Calculated properties

Crystal & Space group & Method & Result \\
\hline
Sc6NiP2 & P-62m & r2SCAN & ħω_p 2.31 eV; rms Fermi velocity ⟨v_F²⟩^(1/2) 2.57 ×10⁵ m/s; resistivity–mean free path product (ρλ) 24.4 ×10⁻¹⁶ Ω m²; ω$_{p}$,min 1.49 eV; maximum Drude plasma frequency 3.40 eV; ρ × λ (best axis) 11.5 ×10⁻¹⁶ Ω m² \\
EuTa$_{2}$O$_{6}$ & P4/mmm, #123 & r2SCAN & ħω_p 1.15 eV; rms Fermi velocity ⟨v_F²⟩^(1/2) 1.54 ×10⁵ m/s; resistivity–mean free path product (ρλ) 133 ×10⁻¹⁶ Ω m²; ω$_{p}$,min 0.20 eV; maximum Drude plasma frequency 1.40 eV; ρ × λ (best axis) 103 ×10⁻¹⁶ Ω m² \\
LiAu$_{5}$ & Cmmm, #65 & r2SCAN & ħω_p 6.83 eV; rms Fermi velocity ⟨v_F²⟩^(1/2) 10.9 ×10⁵ m/s; resistivity–mean free path product (ρλ) 12.4 ×10⁻¹⁶ Ω m²; ω$_{p}$,min 6.58 eV; maximum Drude plasma frequency 7.05 eV; ρ × λ (best axis) 11.8 ×10⁻¹⁶ Ω m² \\
MnFeAs & P-62m & r2SCAN & ħω_p 2.14 eV; rms Fermi velocity ⟨v_F²⟩^(1/2) 2.58 ×10⁵ m/s; resistivity–mean free path product (ρλ) 28.9 ×10⁻¹⁶ Ω m²; ω$_{p}$,min 1.82 eV; maximum Drude plasma frequency 2.68 eV; ρ × λ (best axis) 18.6 ×10⁻¹⁶ Ω m² \\
CuZnAl & Pnma & r2SCAN & ħω_p 7.27 eV; rms Fermi velocity ⟨v_F²⟩^(1/2) 10.3 ×10⁵ m/s; resistivity–mean free path product (ρλ) 10.0 ×10⁻¹⁶ Ω m²; ω$_{p}$,min 6.45 eV; maximum Drude plasma frequency 8.23 eV; ρ × λ (best axis) 8.06 ×10⁻¹⁶ Ω m² \\
BaLaPd10 & Pmmm & r2SCAN & ħω_p 3.76 eV; rms Fermi velocity ⟨v_F²⟩^(1/2) 3.33 ×10⁵ m/s; resistivity–mean free path product (ρλ) 12.6 ×10⁻¹⁶ Ω m²; ω$_{p}$,min 2.89 eV; maximum Drude plasma frequency 4.65 eV; ρ × λ (best axis) 7.88 ×10⁻¹⁶ Ω m² \\
CaTaNb$_{2}$O$_{8}$ & Cmmm, #65 & r2SCAN & ħω_p 0.22 eV; rms Fermi velocity ⟨v_F²⟩^(1/2) 1.17 ×10⁵ m/s; ω$_{p}$,min 0.15 eV; maximum Drude plasma frequency 0.26 eV; ρ × λ (best axis) 884 ×10⁻¹⁶ Ω m²; spin polarisation of the current 100 % \\
Y$_{3}$SeO$_{7}$ & C222$_{1}$, #20 & r2SCAN & ħω_p 1.43 eV; rms Fermi velocity ⟨v_F²⟩^(1/2) 2.64 ×10⁵ m/s; resistivity–mean free path product (ρλ) 67.0 ×10⁻¹⁶ Ω m²; ω$_{p}$,min 0.67 eV; maximum Drude plasma frequency 2.24 eV; ρ × λ (best axis) 28.4 ×10⁻¹⁶ Ω m² \\
Mg$_{3}$TiPd$_{2}$ & Fd-3m, #227 & r2SCAN & ħω_p 2.63 eV; rms Fermi velocity ⟨v_F²⟩^(1/2) 2.90 ×10⁵ m/s; resistivity–mean free path product (ρλ) 23.3 ×10⁻¹⁶ Ω m² \\
Pt$_{5}$Al$_{2}$Ge & Pbam, #55 & r2SCAN & ħω_p 4.19 eV; rms Fermi velocity ⟨v_F²⟩^(1/2) 4.90 ×10⁵ m/s; resistivity–mean free path product (ρλ) 15.4 ×10⁻¹⁶ Ω m²; ω$_{p}$,min 3.82 eV; maximum Drude plasma frequency 4.81 eV; ρ × λ (best axis) 12.7 ×10⁻¹⁶ Ω m² \\
W$_{2}$RhIr & Pmmm, #47 & r2SCAN & ħω_p 6.93 eV; rms Fermi velocity ⟨v_F²⟩^(1/2) 8.14 ×10⁵ m/s; resistivity–mean free path product (ρλ) 8.74 ×10⁻¹⁶ Ω m²; ω$_{p}$,min 6.64 eV; maximum Drude plasma frequency 7.18 eV; ρ × λ (best axis) 7.94 ×10⁻¹⁶ Ω m² \\
BaLaMg$_{17}$ & R3m, #160 & r2SCAN & ħω_p 2.82 eV; rms Fermi velocity ⟨v_F²⟩^(1/2) 3.94 ×10⁵ m/s; resistivity–mean free path product (ρλ) 26.6 ×10⁻¹⁶ Ω m²; ω$_{p}$,min 2.76 eV; maximum Drude plasma frequency 2.93 eV; ρ × λ (best axis) 24.7 ×10⁻¹⁶ Ω m² \\
ordered Hf$_{0.2}$Ti$_{0.8}$Ir & P4/mmm, #123 & r2SCAN & ħω_p 4.65 eV; rms Fermi velocity ⟨v_F²⟩^(1/2) 4.24 ×10⁵ m/s; resistivity–mean free path product (ρλ) 10.7 ×10⁻¹⁶ Ω m²; ω$_{p}$,min 4.57 eV; maximum Drude plasma frequency 4.80 eV; ρ × λ (best axis) 10.5 ×10⁻¹⁶ Ω m² \\
Y$_{4}$Rh$_{7}$Si$_{6}$ & Im-3m, #229 & r2SCAN & ħω_p 2.59 eV; rms Fermi velocity ⟨v_F²⟩^(1/2) 2.77 ×10⁵ m/s; resistivity–mean free path product (ρλ) 21.7 ×10⁻¹⁶ Ω m² \\
CaPd$_{2}$Zn$_{9}$ & P6/mmm, #191 & r2SCAN & ħω_p 5.36 eV; rms Fermi velocity ⟨v_F²⟩^(1/2) 7.27 ×10⁵ m/s; resistivity–mean free path product (ρλ) 13.8 ×10⁻¹⁶ Ω m²; ω$_{p}$,min 5.26 eV; maximum Drude plasma frequency 5.56 eV; ρ × λ (best axis) 11.7 ×10⁻¹⁶ Ω m² \\
FeNi3Ge & C2/c & r2SCAN & ħω_p 4.67 eV; rms Fermi velocity ⟨v_F²⟩^(1/2) 4.48 ×10⁵ m/s; resistivity–mean free path product (ρλ) 12.9 ×10⁻¹⁶ Ω m²; ω$_{p}$,min 3.76 eV; maximum Drude plasma frequency 5.40 eV; ρ × λ (best axis) 10.2 ×10⁻¹⁶ Ω m² \\
Ga$_{8}$Al & I4/mmm, #139 & r2SCAN & ħω_p 11.52 eV; rms Fermi velocity ⟨v_F²⟩^(1/2) 15.4 ×10⁵ m/s; resistivity–mean free path product (ρλ) 5.96 ×10⁻¹⁶ Ω m²; ω$_{p}$,min 11.08 eV; maximum Drude plasma frequency 12.35 eV; ρ × λ (best axis) 5.25 ×10⁻¹⁶ Ω m² \\
CuNiMnTe3 & P21/m & r2SCAN+rVV10 & ħω_p 2.50 eV; rms Fermi velocity ⟨v_F²⟩^(1/2) 3.61 ×10⁵ m/s; resistivity–mean free path product (ρλ) 31.1 ×10⁻¹⁶ Ω m²; ω$_{p}$,min 1.49 eV; maximum Drude plasma frequency 3.44 eV; ρ × λ (best axis) 18.0 ×10⁻¹⁶ Ω m² \\
Ca2Pd4GaSi3 & P-4m2 & r2SCAN & ħω_p 5.15 eV; rms Fermi velocity ⟨v_F²⟩^(1/2) 6.16 ×10⁵ m/s; resistivity–mean free path product (ρλ) 11.9 ×10⁻¹⁶ Ω m²; ω$_{p}$,min 4.26 eV; maximum Drude plasma frequency 5.54 eV; ρ × λ (best axis) 9.88 ×10⁻¹⁶ Ω m² \\
Ti$_{4}$SnS$_{8}$ & R-3m, #166 & r2SCAN & ħω_p 2.00 eV; rms Fermi velocity ⟨v_F²⟩^(1/2) 2.66 ×10⁵ m/s; resistivity–mean free path product (ρλ) 35.1 ×10⁻¹⁶ Ω m²; ω$_{p}$,min 0.82 eV; maximum Drude plasma frequency 2.38 eV; ρ × λ (best axis) 24.9 ×10⁻¹⁶ Ω m² \\
La6RuRh & R-3 & r2SCAN & ħω_p 2.34 eV; rms Fermi velocity ⟨v_F²⟩^(1/2) 2.83 ×10⁵ m/s; resistivity–mean free path product (ρλ) 27.4 ×10⁻¹⁶ Ω m²; ω$_{p}$,min 2.26 eV; maximum Drude plasma frequency 2.48 eV; ρ × λ (best axis) 24.3 ×10⁻¹⁶ Ω m² \\
Hf$_{3}$Zr$_{4}$P$_{8}$ & C2/m, #12 & r2SCAN & ħω_p 4.88 eV; rms Fermi velocity ⟨v_F²⟩^(1/2) 6.93 ×10⁵ m/s; resistivity–mean free path product (ρλ) 15.1 ×10⁻¹⁶ Ω m²; ω$_{p}$,min 4.86 eV; maximum Drude plasma frequency 4.91 eV; ρ × λ (best axis) 15.0 ×10⁻¹⁶ Ω m² \\
La3Ni7Pd2 & R-3m & r2SCAN & ħω_p 2.27 eV; rms Fermi velocity ⟨v_F²⟩^(1/2) 2.06 ×10⁵ m/s; resistivity–mean free path product (ρλ) 22.1 ×10⁻¹⁶ Ω m²; ω$_{p}$,min 1.90 eV; maximum Drude plasma frequency 2.43 eV; ρ × λ (best axis) 19.5 ×10⁻¹⁶ Ω m² \\
Ba4Y2Cu5PdO14 & Fmmm & r2SCAN+U & ħω_p 1.16 eV; rms Fermi velocity ⟨v_F²⟩^(1/2) 2.08 ×10⁵ m/s; resistivity–mean free path product (ρλ) 95.1 ×10⁻¹⁶ Ω m²; ω$_{p}$,min 0.22 eV; maximum Drude plasma frequency 1.79 eV; ρ × λ (best axis) 48.3 ×10⁻¹⁶ Ω m² \\